First-principles data

Ba₄Ce₂O₇ (space group Cmce) by DFT-r2SCAN => cell volume per atom 21 Å^3/atom
Bi2Sn2Te5 (space group P-3m1) by r2SCAN+rVV10 => cell volume per atom 34 Å^3/atom
LaPdCd₂ (space group Cmcm) by DFT-r2SCAN => cell volume per atom 23 Å^3/atom
K₁₆Bi₇InCl₄₀ (space group Cm) by HSEsol => cell volume per atom 27 Å^3/atom